Within r2SCAN shifted to the HSE06 gap, O6 Tl1 U1 V1 (C2) is found to have a refractive index at long wavelengths of 1.94, an electronic permittivity of 3.78, a refractive index at 589 nm of 2.00, a birefringence at long wavelengths of 0.154, a birefringence at 589 nm of 0.157 and a Abbe number of 24.
MoB2O6 (C2) was studied in r2SCAN shifted to the HSE06 gap, where its refractive index at long wavelengths equals 2.01, its electronic permittivity equals 4.03, its refractive index at 589 nm equals 2.07, its birefringence at long wavelengths equals 0.114, its birefringence at 589 nm equals 0.135 and its Abbe number equals 23.
C₁₂H₁₆Cl₂N₄Ni (P2₁/c) was studied in r2SCAN+rVV10 shifted to the HSE06 gap, where its refractive index at long wavelengths equals 1.75, its electronic permittivity equals 3.05, its refractive index at 589 nm equals 1.78, its birefringence at long wavelengths equals 0.169, its birefringence at 589 nm equals 0.187 and its Abbe number equals 31.
Ba2TaWO6 (Fm-3m) was studied in r2SCAN+U shifted to the HSE06 gap, where its refractive index at long wavelengths equals 2.50, its electronic permittivity equals 6.26, its refractive index at 589 nm equals 3.38, its onset of direct absorption at 1 per μm equals 2.17 eV, its calculated onset above band gap equals 1.40 eV and its onset of direct absorption at 10 per μm equals 2.27 eV.
N4 Rb1 Tc1 Th1 (P2₁/m) was studied in r2SCAN shifted to the HSE06 gap, where its refractive index at long wavelengths equals 2.34, its electronic permittivity equals 5.48, its refractive index at 589 nm equals 2.50, its birefringence at long wavelengths equals 0.392, its birefringence at 589 nm equals 0.517 and its Abbe number equals 9.3.
Within r2SCAN shifted to the HSE06 gap, CaZn2(AsO4)2·4H2O (Pc) is found to have a refractive index at long wavelengths of 1.61, an electronic permittivity of 2.60, a refractive index at 589 nm of 1.63, a birefringence at long wavelengths of 0.037, a birefringence at 589 nm of 0.038 and a Abbe number of 53.
Within r2SCAN shifted to the HSE06 gap + SOC, Al1 Fr2 H6 Tl1 (Fm3̄m) is found to have a refractive index at long wavelengths of 2.35, an electronic permittivity of 5.50, a refractive index at 589 nm of 2.86, an onset of direct absorption at 1 per μm of 2.11 eV, a calculated onset above band gap of 0.48 eV and an onset of direct absorption at 10 per μm of 2.34 eV.
AcTh2GeN5 (I4/mcm) was studied in r2SCAN shifted to the HSE06 gap, where its refractive index at long wavelengths equals 2.68, its electronic permittivity equals 7.16, its refractive index at 589 nm equals 2.82, its birefringence at long wavelengths equals 0.033, its birefringence at 589 nm equals 0.046 and its Abbe number equals 15.